{"compound": "tetragonal ZrBa2O3F2", "space_group": "P4/nmm", "method": "HSE06", "calculated VBM–CBM gap [eV]": 4.8}